Within r²SCAN+rVV10, the (011) surface of W(NH3)O3 (Pc) (remark: may be polar) is found to have a surface energy γ of 1.02 J/m^2.
Within r²SCAN+rVV10, the (20-25) surface of Tl7Pb15Bi5O (R3m) is found to have a surface energy γ of 0.48 J/m^2.
Within r2SCAN, the (213) surface of NaCuZnSiS4 (I-4) (remark: perhaps lowered by a distortion) is found to have a surface energy γ of 0.37 J/m^2.
Within r2SCAN, the C₁₅Sc₆Ta₄Ti₆(100) surface (#229) is found to have a surface energy γ of 1.63 J/m^2.
Within r²SCAN+U, the BaMgNi₃O₈(0001) surface (#166) (spin polarization neglected) (remark: may be polar) is found to have a surface energy γ of 1.47 J/m^2.
the Ge₁₃Ru₄Sm₃(211) surface (#223) was studied in r2SCAN, where its surface energy γ equals 1.25 J/m^2.
the scheelite-type O₄RbRe(101) surface was studied in r²SCAN+rVV10, where its surface energy γ equals 0.29 J/m^2.
the Al₂BeO₆Si(010) surface (#64) was studied in r2SCAN, where its surface energy γ equals 1.62 J/m^2.
the Ni₂SiV₃(331) surface (#227) (spin polarization neglected) was studied in PBEsol, where its surface energy γ equals 2.64 J/m^2.
the ordered RuSn₀.₂₅Ge₀.₅Si₀.₂₅(101̄) surface (#1) was studied in r2SCAN, where its surface energy γ equals 1.71 J/m^2.
Within r2SCAN, the C₆CsNb₁₂O₆(0001) surface (#162) is found to have a surface energy γ of 0.29 J/m^2.
the CdGa₃GeY₂(001) surface (#11) was studied in r2SCAN, where its surface energy γ equals 0.74 J/m^2.
Within r2SCAN, the Gd₇HfO₃₂SiV₇(012) surface (#23) is found to have a surface energy γ of 1.63 J/m^2.
The (0001) surface of MgTi2O3 (R-3m) was studied in r2SCAN, where its surface energy γ equals 2.20 J/m^2.
Within r2SCAN, the (011) surface of Ca2AgIO6 (Pnnm) (remark: may be polar) is found to have a surface energy γ of 0.97 J/m^2.
Within r2SCAN, the BeCoO₄Rh(101) surface (#91) (spin polarization neglected) (remark: may be polar) is found to have a surface energy γ of 1.95 J/m^2.
the Ge₃K₂Sr₁₄Te₉(121) surface (#3) was studied in r²SCAN+rVV10 (remark: may be polar), where its surface energy γ equals 0.63 J/m^2.
Within r2SCAN, the B₄O₈Th(110) surface (#12) is found to have a surface energy γ of 0.79 J/m^2.
Within r2SCAN, the Mg₂O₄Ti(100) surface (#62) is found to have a surface energy γ of 1.11 J/m^2.
Within r2SCAN, the Ac₂AgLiO₄(101̄) surface (#2) is found to have a surface energy γ of 0.66 J/m^2.
Within r²SCAN+rVV10, the GaMg₂NaTe₄(101) surface (#121) (remark: perhaps lowered by a distortion) is found to have a surface energy γ of 0.42 J/m^2.
the As₂CaNi₂(102) surface (#139) (spin polarization neglected) was studied in r2SCAN, where its surface energy γ equals 0.81 J/m^2.
Within r2SCAN, the β-O₈P₂Zn₃(101̄) surface is found to have a surface energy γ of 0.75 J/m^2.
Within r2SCAN, the ordered Ba₀.₅Sr₁.₅Ge(100) surface (#11) is found to have a surface energy γ of 0.55 J/m^2.